Within RPBE on r2SCAN+rVV10 geometries, isolated aluminum atom on a free-standing hexagonal BN monolayer with a quadruple vacancy, formed by removing one B atom and the three atoms bonded to it (remark: the same calculation in r2SCAN+rVV10 missed its lab check) is found to have an Eb at the lowest-energy site, relative to the free atom (positive = bound) of 0.92 eV, a transition-state energy for penetration relative to the free atom of 1.13 eV, a relative energy of the deepest site (zero: adatom on pristine sheet) of -0.96 eV and a transition-state energy of through-layer migration, adatom on the pristine layer as reference of 1.09 eV.